Calculated properties

HSE06@PBE run on Hf2ZrSe6 [C2/m], sheet, 2 layers finished: ionisation energy = 5.87 eV
PET-MAD-S 1.6 (machine-learned potential) run on orthorhombic ordered W₀.₅Mo₀.₅Ge₀.₅Si₁.₅ [Amm2] finished: isotropic shear modulus μ (Hill approximation) = 162.3 GPa, E_VRH = 379.6 GPa
PBE0@PBE run on orthorhombic ordered Ga₀.₄Al₀.₆P₀.₆As₀.₄ [Imm2], (100) slab, 4.0 Å thick film finished: E_vac − E_CBM = 3.10 eV
LDA run on trigonal Ba₂SrSn₃O₉ [P-3m1] finished: ΔEf = -2.62 eV per atom
SevenNet-0 (machine-learned potential) run on orthorhombic WCoB [Pnma], (001) slab, 13.1 Å thick film finished: surface energy = 3.69 J m⁻²
r²SCAN+D3(BJ) run on monoclinic PbGa₂GeTe₂ [C2/m], freestanding sheet, layer count 1 finished: mean NN distance = 2.594 Å, height difference Δz between the highest and lowest atoms = 8.559 Å, cell length a = 4.224 Å, unit cell dimension b = 7.333 Å
r2SCAN run on orthorhombic PtPdGeSi [Pmn2₁], (100) slab, 3.6 Å thick film finished: E_vac − EF = 4.94 eV
MACE-MPA-0 (machine-learned potential) run on orthorhombic ordered Sn₀.₄Ge₀.₂Si₀.₄ [Imm2] finished: ΔEf = 0.12 eV per atom
PBE run on rhombohedral ordered CaSe₀.₅Te₀.₅ [R-3m], (11-20) slab, 8.7 Å thick film finished: E_vac − E_CBM = 2.63 eV
PBE run on tetragonal Ti₃Pt₂NiGe₃ [I-4m2] (remark: doubtful) finished: static relative permittivity = 26.5
PBE run on trigonal Ge₂SbAuTe₅ [P3m1], As substitutional on Te (next to 6 Ge), substitution level 1/20 finished: electronic density of states near the Fermi level (within about 0.4 eV) = 0.505 states/eV per atom
PBE run on tetragonal ordered InSb₀.₂₅As₀.₂₅P₀.₅ [P-42m] finished: volume = 29.6 Å^3/atom
PBE+D3(BJ) run on HfSnTe3S [Pm] finished: electronic density of states near the Fermi level (within about 0.4 eV) = 0.335 states/eV per atom
HSE06@PBE run on monoclinic AlBN₂ [Cm], (010) slab, 4.0 Å thick film finished: E_vac − E_CBM = 3.21 eV
HSE06 run on orthorhombic titanium(IV) oxide [Pnma], (010) slab, 7.5 Å thick film finished: ionisation energy = 8.82 eV [lab value: TiO2 (anatase, I41/amd): ionisation energy 7.3 eV (valence band maximum relative to vacuum)]
PBEsol run on B4SbP3 [P-43m] (remark: doubtful) finished: static relative permittivity = 10.6